Ag5Sn2 in P-1, No. 2 was studied in r²SCAN, where its near-Fermi-level density of states (DOS, window half-width ≈ 0.2 eV) equals 0.305 states/eV per atom.
BaPbNCl in Pmm2, No. 25 (P = 4.5 GPa) was studied in r²SCAN, where its near-Fermi-level density of states (DOS, window half-width ≈ 0.2 eV) equals 0.216 states/eV per atom and its average electron speed at the Fermi level equals 4.309 10⁵ m/s.